monoclinic BiCuTeO$_{6}$ in P2/c | r2SCAN meta-GGA | volume: 13.9 Å³/atom
tetragonal Sc$_{2}$CuAg in P4/mmm | r2SCAN meta-GGA | volume: 18.4 Å³/atom
Ba2GaSiP in P21/m | r²SCAN+rVV10 | volume: 31.7 Å³/atom
monoclinic Au$_{2}$Zn$_{5}$ in C2/c | r2SCAN meta-GGA | volume: 16.2 Å³/atom
WCrSi4 in P4/mmm | r2SCAN meta-GGA | volume: 12.6 Å³/atom
monoclinic Ca$_{3}$Cu$_{2}$Ni(PO$_{4}$)$_{4}$ in P2$_{1}$ | r²SCAN+U | volume: 12.2 Å³/atom
orthorhombic Ge(SH)$_{2}$S in Imm2 | r²SCAN+rVV10 | volume: 18.3 Å³/atom
tetragonal C$_{12}$H$_{16}$AgClN$_{4}$O$_{6}$ in P$\bar{4}$2$_{1}$c | r²SCAN+rVV10 | volume: 10.6 Å³/atom
monoclinic Y$_{6}$C$_{2}$NS$_{3}$ in C2/m | r2SCAN meta-GGA | volume: 18.6 Å³/atom
CaPtIn3 in I4mm | r2SCAN meta-GGA | volume: 24.5 Å³/atom
orthorhombic In$_{4}$SnBi in Pmmn | r2SCAN meta-GGA | volume: 27.9 Å³/atom
InB3O6 in Ibam | r2SCAN meta-GGA | volume: 9.2 Å³/atom